Calculated properties

| formula | symmetry | system | theory | remark | result | expt. |
|---|---|---|---|---|---|---|
| Nb2Cr2CN (110) | P4mm | 4.3 Å slab | DFT (LDA) | doubtful | mean distance to the closest neighbouring atom 2.019 Å; height difference between the highest and lowest nuclei in the film 2.494 Å; minimum nearest-neighbour distance 1.955 Å | - |
| trigonal Te | P3121 | (0001) surface, 10.0 Å film | PBEsol+SOC | doubtful: it includes the strain energy of another functional's geometry | surface energy per unit area 0.38 J m-2 | - |
| Cr2Ti2HfZrN6 | C2 | - | DFT (PBEsol) | - | density of states within about 0.4 eV of the Fermi energy 0.382 states/eV per atom; spin polarisation in the vicinity of the Fermi level -8.45 %; maximum spin magnetic moment on a single atom 2.068 μB | - |
| GeSi4 | R-3m | neutral Si-on-Ge antisite, 30-atom cell | PW91 | - | theoretical largest gap near E_F 0.563 eV; theoretical ε(lowest unoccupied) − ε(highest occupied) 0.563 eV | Si0.8Ge0.2 (alloy, amorphous): optical gap = 1.62 eV (film, hydrogenated (a-Si1-xGex:H), glow discharge) |
| FeGa (110) | Pm-3m | 6.1 Å slab | DFT (PBEsol) | - | vacuum work function 4.68 eV | - |
| NbGeSb | P4/nmm | - | PET-OMat-S (machine-learned potential) | - | average volume per atom 19.5 A^3/atom | - |
| Zn3S2Se (100) | Imm2 | 7.7 Å slab | PBE+D4 | doubtful: it includes the strain energy of another functional's geometry | surface energy per unit area 0.60 J m-2 | - |
| GdYSb2 | R-3m | Zr_Gd, substitution level 1/7 | DFT (PBE) | doubtful | ΔE_sub 1.13 eV | - |